First-principles data

formula & symmetry & method & enthalpy of formation [eV per atom] \\
\hline
Mg3TlN & Pm-3m, No. 221 & DFT-LDA & -0.5 \\
Ir$_{10}$NiAg & I4/mmm, #139 & GGA-PBEsol & 0.1 \\
WPtAgAl & F$\bar{4}$3m, #216 & TM & 0.3 \\
Al3Ga2P3Se3 & Pmm2 & MACE-MPA-0 (machine-learned potential) & -0.6 \\